[PBEsol] YPd7Si2 (I4/mmm), neutral H interstitial, 30-atom cell, from the pure elements: defect formation energy = -0.08 eV
[DSH] rhombohedral indium monoselenide, Ni_{In} center (site 2 of 2), site fraction 1/14 (remark: doubtful): net spin moment of the cell = 1 μB